compound	space group	case	functional	computed absorption onset relative to the band gap [eV]	589 nm refractive index	Δn(589 nm)
CdBeS₂	No. 33	gap: HSE06, wavelength: 589, thickness: 500	an independent-particle absorption spectrum (r²SCAN, shifted to HSE06's gap)	0.07	2.38	0.060
MgGa₂GeN₄	No. 121	gap: HSE06, wavelength: 589, thickness: 500	an independent-particle absorption spectrum (r²SCAN, shifted to HSE06's gap)	0.05	2.25	0.020